Al5AsSb4 [Imm2], at 0.5 GPa by DD-r2SCANH -> computed bandgap energy 1.6 eV